crystal	space group	method	remark	formation enthalpy [eV atom⁻¹]
CuScO2	Fdd2	r2SCAN	doubtful: it includes the strain energy of another functional's geometry	-2.33
Ti5WRu4	P4/mmm	MS1	doubtful: it includes the strain energy of another functional's geometry	-0.68
NaIF	I4/mmm	PBEsol	-	-1.69
Pb3Sn3S2Te4	P4mm	r2SCAN	-	-0.39
BaAu2HfTe4	I222	SCAN	doubtful: it includes the strain energy of another functional's geometry	-0.80
HfFeCo4	F-43m	r2SCAN	-	-0.19
K2YAsO4	P2/m	MACE-MPA-0 (machine-learned potential)	-	-2.05
Ag2Ga3Sn	C2/m	optB88-vdW	-	0.08
Fe3CoPt4	P4/mmm	PBEsol	-	-0.17
CaGe2O5	P-1	PBEsol	-	-2.21
Ca2MgO2I2	C2/m	SevenNet-0 (machine-learned potential)	-	-2.26
V5CdC2	Immm	PBEsol	-	-0.27